formula; system; functional; remark; classical barrier to electron trapping by the defect in charge state +1, from configuration-coordinate curves [eV]
alpha-quartz SiO2; complex of a F substitutional on O and the O vacancy, net magnetization 0 μB (q = +1), 1 μB (q = 0); DFT-r2SCAN; "one vibration describes it poorly; the carrier changes its orbital on the way; from an extrapolated curve; such barriers missed their lab check, and real ones can be far lower"; 0.00